| Formula | System | Method | Length of the Si–Si bond to the leaving group [angstrom] | Interatomic distance between Si and O in the new bond [angstrom] | Bond angle between the newly attached and departing groups [deg] |
|---|---|---|---|---|---|
| second intermediate in the aqueous cleavage of the Si-Si bond of SiH2(NH2)-SiH3 (a cluster model of silicon-rich nitride) by OH⁻ | 3 further explicit waters, etchant at 1 mol/L, associative path; at this point: with the bond broken and a new group on the center | B3LYP-D4/C-PCM | 4.227 | 1.648 | 44 |